First-principles data

sellaite (magnesium fluoride), point defect Au_Mg by r2SCAN -> distance from the Au atom to its nearest neighbour, F (charge 0) 2.10 Å, displacement of the Au atom from the lattice site (charge 0) 0.00 Å, distance from the Au atom to its nearest neighbour, F (charge -1) 2.20 Å, displacement of the Au atom from the lattice site (charge -1) 0.04 Å, distance from the Au atom to its nearest neighbour, F (charge -3) 2.54 Å, displacement of the Au atom from the lattice site (charge -3) 1.53 Å
(0001)-oriented SiC (4H polytype) with one OH bonded to each uppermost silicon atom, band of the antisymmetric Mo-O stretch of O bonded to Mo (mixed with the Si-O stretch of O bonded to Mo and Si; one mode per cell) at the reacting site after the step O-H* + MoO2Cl2 → O-MoO2Cl* + HCl, cell covering 1.0 square nanometres by rev-vdW-DF2 (remark: not checked against measurements; an idealized termination; the product may have lower forms) -> infrared intensity (per cell, field normal to the surface) 96 km/mol
diffusion of the pair of substitutional Si and a vacancy on Cu sites along the (101)[010] symmetric tilt grain boundary in θ-CuAl2 by r2SCAN (remark: not checked against measurements; a path might leave an antisite behind; a lower structure of the clean boundary exists; a lower path may exist) -> migration barrier (along [010]) 1.38 eV, migration barrier (along [-101]) 1.38 eV, migration barrier in the easiest direction minus the bulk's 0.32 eV, migration barrier in the easiest direction minus the bulk's, plus the segregation energy 0.30 eV
Ru2Al3 intermetallic (I4/mmm, no. 139), point defect Sb_Ru by optB86b-vdW on r2SCAN geometries (remark: not checked against measurements) -> solution energy (against bulk Sb and bulk Ru) 3.15 eV
wurtzite AlN (P63mc), Zn on Al's site, charge +1, spin 1, about Cs symmetry, nucleus: N with 3 Al at 1.86 to 1.91 Å and 1 Zn at 1.92 Å, 3.27 Å from the atom with the most spin, mean of 2 alike by r2SCAN on HSE06 geometries (remark: in a test radical the isotropic part was over 25% off the all-electron value) -> isotropic ¹⁴N hyperfine coupling a 4.26 MHz, axial ¹⁴N hyperfine coupling b (A∥ = a + 2b) 3.43 MHz
H-terminated Si(100)-(2×1) (one H per dimer atom), etch step (*Si)SiI3 + I2(g) → *SiI + SiI4(g) (I2 breaking the last Si-Si back bond; once the site has reacted with 2 HI), computational cell spanning 1.18 nm² in the surface plane by HSE06-D3(BJ)//r2SCAN+rVV10 (remark: its k-points omit Γ, so the gap may be too wide; may include the relief of strain in an etched pit) -> theoretical gap of the thin slab with its surface states (after the step, with any gaseous product gone) 2.28 eV, highest occupied level of the slab (after the step, with any gaseous product gone, relative to vacuum) -5.65 eV, lowest unoccupied level of the slab (after the step, with any gaseous product gone, relative to vacuum) -3.37 eV
substitutional Ge at the Ga dangling-bond site (three N neighbours) near the interface between SiO2 and the polar faces of GaN, at a depth of 0.6 Å in GaN, measured from interface 1 between its Ga face (0001) and SiO2 by HISS (remark: one site in one model; a hybrid's energy for a metal is a doubtful reference; not checked against measurements) -> passivation reaction energy (negative if exothermic) exchanging atoms with Ge and α-Ga (Fermi level at mid-gap of GaN) 1.38 eV
bixbyite In2O3 (Ia-3), Mo on In's site next to a vacancy of In, charge +1, spin 1/2, on the In site with 6 O at a mean 2.18 Å and the In site with 6 O at a mean 2.19 Å, about C1 symmetry, nucleus: O with 3 In at 2.16 to 2.30 Å, with the most spin by r2SCAN on HSE06 geometries (remark: this charge is never the stable one; in a test radical the isotropic part was over 25% off the all-electron value) -> isotropic ¹⁷O hyperfine coupling a -90.1 MHz, axial ¹⁷O hyperfine coupling b (A∥ = a + 2b) -117 MHz
amorphous oxide of In and Zn in the atomic ratio 1:2, In atom (bonded to 5 O; 2.42 Å from the defect) at an O vacancy with one H 3.9 Å away (charge -1; as H on metal; the missing O was bonded to 1 In and 3 Zn; the metals nearest to the vacant site are In at 1.7 Å, Zn at 1.8 Å, In at 2.4 Å, In at 2.5 Å and Zn at 3.2 Å) by LAK on r2SCAN geometries (remark: such values missed their lab check, which had only other elements; a learned potential made the glass; it may ionize in a larger cell; metals trap two of the electrons, and in HSE06 such forms are almost never as stable as charge +1; includes a lasting rearrangement of the glass; the sign means little, as η is near 1) -> quadrupole coupling C_Q of ¹¹⁵In -135 MHz
the reaction 3/7 Mo5Si3(s) + SiH3CH3(g) → 8/7 MoSi2(s) + MoC(s) + 3 H2(g) by rev-vdW-DF2 (remark: not checked against measurements) -> electronic reaction energy -0.16 eV, reaction free energy with each gas at 1 bar (200 °C) -1.35 eV, reaction free energy with each gas at 1 bar (300 °C) -1.52 eV, reaction free energy with each gas at 1 bar (400 °C) -1.71 eV
α-Al2O3 (R-3c), C on Al's site next to Mg on Al's site, charge +2, spin 1, about C1 symmetry, nucleus: O with 4 Al at 1.86 to 2.03 Å, 2.5 Å from the atom with the most spin by PBEsol on HSE06 geometries (remark: the sign means little, as η is near 1) -> quadrupole coupling eQVzz/h of ¹⁷O 0.83 MHz
gallium aluminum antimonide GaAlSb2 (P-4m2, no. 115), point defect W_i, alloy with ordered site occupancies by HSE06 (remark: a lower state may be missing; spin-orbit coupling matters here, and is left out; less sure for a partly filled d or f shell; a charge may not be stable; this method missed its lab check) -> transition level above valence band (+2/+1) 0.11 eV, transition level below conduction band (+2/+1) 0.98 eV
hexagonal lanthanum oxide, Al_La-V_O complex, charge +1, spin 1/2, on the O site with 6 La at a mean 2.73 Å, about Cs symmetry, nucleus: La with 7 O at 2.38 to 2.70 Å, 6.15 Å from the atom with the most spin by HSE06 (remark: the isotropic part lacks core polarization) -> isotropic ¹³⁹La hyperfine coupling a 14.6 MHz, axial ¹³⁹La hyperfine coupling b (A∥ = a + 2b) 0.26 MHz
pristine (100) face of MgO, ordered monolayer of the thiol C4H10S (R-SH → RS* + H*, R = butyl, H* on a surface anion) by BEEF-vdW on rev-vdW-DF2 geometries (remark: this kind of calculation missed its lab check; at one density or more, protons moved, so the layer isn't quite the equation's product) -> packing density with the lowest energy per molecule (out of 3.25, 3.79 and 4.55) 4.55 molecules/nm²
GaAlAs2 (P-4m2) at a substitutional Zn doping level of 1.4×10²¹/cm³ (12.5% of Ga positions), ordered-alloy model without spin-orbit coupling, periodic arrangement of neutral dopant atoms, undoped bulk r2SCAN cell dimensions by TASK on r2SCAN geometries (remark: not checked against measurements) -> Fermi level below the valence band edge (undoped host with as many holes in rigid bands) 0.296 eV, density of states at the Fermi level (undoped host with as many holes in rigid bands) 7.4e+21 per eV per cm³
Si-for-Ta substitution at the (10-11) twin interface in WC-type TaN, solute coverage of one atom per 0.90 nm² by RPBE (remark: not checked against measurements) -> Rice-Wang change in the work of separation per solute atom (negative if embrittling) (solute at its most stable site on either fracture surface) -2.52 eV
single Cu adatom on the uncovered anatase TiO2(101) surface by PBEsol (remark: the same calculation in r2SCAN+rVV10 missed its lab check on metal adatoms) -> adsorption energy from the free atom (negative if bound) -2.548 eV
indium aluminum nitride InAl7N8 (Cm, no. 8), point defect Ba_In, alloy with ordered site occupancies by r2SCAN -> Bader charge of the Ba atom (defect charge +1) 1.35 e, Bader charge of the Ba atom (defect charge -1) 1.24 e
amorphous InGaZnO_x (In/Ga/Zn molar ratio 1/3/6), Zn atom (bonded to 4 O; 2.33 Å from the defect) at interstitial H (charge +1; as a hydroxyl; nearest metals Zn at 2.3 Å, Zn at 2.4 Å, Ga at 2.5 Å, Zn at 2.6 Å and Ga at 2.7 Å) by r2SCAN (remark: such values missed their lab check; a learned potential made the glass) -> quadrupole coupling C_Q of ⁶⁷Zn 16.6 MHz, field-gradient asymmetry η 0.77
Sn_4 cluster on α-cristobalite SiO2(101) (2.4 OSiMe3/nm², 2.4 OH/nm²), energetically preferred 3D or upright adsorption geometry by r2SCAN+rVV10 (remark: may include a change of the surface itself) -> shortest Sn-Sn distance within the cluster 2.80 Å, shortest distance to a surface H atom 2.93 Å, net Bader charge on the cluster 0.12 e, net Hirshfeld spin moment on the cluster 0.0 μB, adhesion energy against the free cluster frozen in this shape (positive if bound) 0.54 eV
wurtzite GaN (P63mc), Mn on Ga's site next to Sn on Ga's site, charge +1, spin 2, about C1 symmetry by PBEsol on HSE06 geometries -> net spin on all the Ga atoms 0.14 electrons, net spin on all the Mn atoms 3.54 electrons, net spin on all the N atoms 0.30 electrons, net spin on all the Sn atoms 0.01 electrons
the gas-phase dissociative electron attachment e⁻ + Mn(SiH3)(CO)4 → Mn(CO)4⁻ + SiH3 by PBE0-D3(BJ)//ωB97X-D3(BJ) (remark: not checked against measurements) -> thermochemical threshold energy at 0 K 0.26 eV
MoO2Br2 adsorbed on Mo(321) precovered with 12.6 NH per nm², 1.11 nm² cell by r2SCAN+rVV10//rev-vdW-DF2 (remark: the same calculation in rev-vdW-DF2 missed its lab check on clean surfaces; it may split as it lands; a ligand has nearly left the adsorbed molecule; an adsorbed state may be short-lived) -> change in adsorption energy from the clean surface (positive if weaker) 3.00 eV
tantalum at a Σ = 17 (410)[001] symmetrical tilt boundary in an fcc copper bicrystal, solute coverage of one atom per 0.79 nm² by PBEsol (remark: only its sign in r2SCAN was checked against measurements) -> Rice-Wang change in the work of separation per solute atom (negative if embrittling) (solute left where the cleavage finds it) 1.65 eV
perovskite BaTiO3:Nd,Al (1 Nd_Ba + 1 Al_Ti per 8 f.u.), single quasi-random supercell, zero stress by LDA (remark: not checked against measurements) -> energy relative to 0.875 perovskite BaTiO3 + 0.125 perovskite NdAlO3 100.1 meV per formula unit
the reaction SiH4* → SiH3* + H* on Co/Si-terminated CoSi(100) precovered with 1.9 (EtCp) per nm², 1.56 nm² cell by harmonic transition-state theory on optB88-vdW//rev-vdW-DF2 (remark: the same calculation in rev-vdW-DF2 missed its lab check on clean surfaces' barriers; it may split as it lands; the saddle has no imaginary mode on a rigid slab; the saddle is mainly another motion than the bond's breaking) -> log10 of the forward rate constant in s⁻¹ (200 °C) 10.9, log10 of the forward rate constant in s⁻¹ (300 °C) 11.1, log10 of the forward rate constant in s⁻¹ (400 °C) 11.2
tetragonal (P42/nmc) ZrO2 with La on 12.5% of the cation sites and W on 6.25% of the cation sites, stress-free, one quasi-random Zr26La4W2O64 cell by r2SCAN+rVV10 (remark: the tetragonal cell is distorted, and is tetragonal only on average) -> mean Bader charge of La 2.16 e, mean Bader charge of Zr 2.69 e, mean Bader charge of W 3.13 e, mean Bader charge of O -1.32 e
gas-phase dissociative ionization e⁻ + Co(CO)2(NO)(PMe3) → Co(CO)2(PMe3) + NO⁺ + 2 e⁻ by r2SCAN-D4//ωB97X-D3(BJ) (remark: not checked against measurements) -> thermochemical threshold energy at 0 K 12.52 eV
O_i at the a-SiO2/a-InGaZnO4 interface (model no. 2), 1.9 Å from interface 2 in a-SiO2, bonded to 1 O for q = +1 and to 1 In + 1 Si for q = -2 by HSE06 (remark: one site in one model; this method missed its lab check; includes rebonding) -> mass-weighted displacement ΔQ between the charge states (+1/0) 11.1 amu^½ Å
product complex of the gas-phase ligand exchange BHCl2 + BH3 → BH2Cl + BH2Cl, in the singlet electronic state by PBE0-D3(BJ)//ωB97X-D3(BJ) (remark: not checked against measurements) -> enthalpy at 298 K relative to the separated reactants -116.8 kJ/mol
adsorbate-free Ag(111), reaction NH3 → NH2* + H* (dissociative adsorption), cell cross-section 1.15 nm² parallel to the surface by RPBE//r2SCAN+rVV10 (remark: r2SCAN+rVV10 missed its lab check on barriers) -> activation barrier (from the adsorbed state) 2.36 eV, transition-state energy (relative to the separated reactants) 2.28 eV, reverse barrier 0.66 eV
Ba/Mo co-doped tetragonal HfO2 (P42/nmc) with 6.25% Ba and 6.25% Mo on the cation sites, zero stress, one Hf28Ba2Mo2O64 special quasirandom structure (SQS) by LDA (remark: the same calculation in r2SCAN+rVV10 missed its lab check; the tetragonal cell is distorted, and is tetragonal only on average) -> energy relative to the polar Pca21 phase -13.8 meV per formula unit